CsCl-type ErAu, on the r2SCAN structure by RPA -> heat of formation -0.88 eV atom⁻¹
fluorite CdF2 (Fm-3m) by BLYP -> heat of formation -2.24 eV atom⁻¹; vs expt.: formation enthalpy = -700.4 kJ/mol (298 K, fluorine bomb calorimetry)
lithium orthoborate (P2₁/c, no. 14) by r²SCAN+D4 -> heat of formation -2.44 eV atom⁻¹
Rb2In2(Te4O10)(TeO3)2 (P-1) by LAK -> heat of formation -1.47 eV atom⁻¹
InSb₂Se₄Br (C2/m, no. 12) by SCAN -> heat of formation -0.44 eV atom⁻¹
skutterudite cobalt triarsenide by HSE -> heat of formation -0.26 eV atom⁻¹
CsCuZrS3 (Cmcm) by BEEF-vdW -> heat of formation -1.31 eV atom⁻¹
perovskite neodymium scandate by SCAN -> heat of formation -3.83 eV atom⁻¹
sulvanite-type copper niobium selenide by HSE -> heat of formation -0.67 eV atom⁻¹
rhodium sesquioxide (R-3c, no. 167) by PET-OMATPES (a learned potential that was trained on r²SCAN), at its own relaxed structure and not DFT's -> heat of formation -0.86 eV atom⁻¹; vs expt.: Rh2O3 (phase not stated): formation enthalpy = -383 kJ/mol (298 K)
tetragonal scheelite BVO by PBE+U -> heat of formation -2.10 eV atom⁻¹
In₄(P₂S₆)₃ (P2₁/c, no. 14) by PBE0 -> heat of formation -0.45 eV atom⁻¹